Au₂Cu₃In (space group P6̄2m), (101̄0) slab, 8.5 Å thick layer / optPBE-vdW / density of states within about 0.2 eV of the Fermi level 0.334 states/eV per atom
Ti4V3C3N4 (space group R3m) / HSE06 / density of states within about 0.4 eV of the Fermi level 0.339 states/eV per atom
V2MoB4 (space group Immm), (100) surface, 4.5 Å film / HSE06 (remark: doubtful: it includes the strain energy of another functional's geometry) / surface energy 3.70 J/m²
Ti4N3 (space group R-3m) / optPBE-vdW (remark: doubtful: it includes the strain energy of another functional's geometry) / formation energy -1.67 eV per atom
Pt8CuAg3 (space group P-4m2) / HSE06 / calculated band gap 0.00 eV
CaLaS₂, (110)-oriented film, approx. thickness: 12 Å, orientation: {100} (parent cubic basis), substitution: Mg for outermost Ca / HSE06 / density of states within about 0.2 eV of the Fermi level 0.333 states/eV per atom
IrCoAl2 (space group P4/mmm) / BEEF-vdW / formation energy -0.78 eV per atom
MgPt5Ag2 (space group I4/mmm), (100) surface, 7.9 Å film / HSE06 (remark: doubtful: it includes the strain energy of another functional's geometry) / surface energy 1.59 J/m²
Si7C3Ge4 (space group Cm), neutral Ge-on-Si antisite (site 3 of 7), 42-atom cell, from the pure elements / r2SCAN / formation energy 0.36 eV
Ta₂MoN₃ (space group P6̄m2), (112̄0) slab, 5.8 Å thick layer / PET-OMat-S (machine-learned potential) / surface energy 2.12 J/m²
CoAu2CuSn4 (space group P2/m), Cd substituting for Cu, 1 in 4 / vdW-DF (remark: doubtful: it includes the strain energy of another functional's geometry) / substitution energy 0.60 eV
TlNbOBr₄ (space group C2), ultrathin sheet, 2 layers thick / optB88-vdW / electron affinity 5.83 eV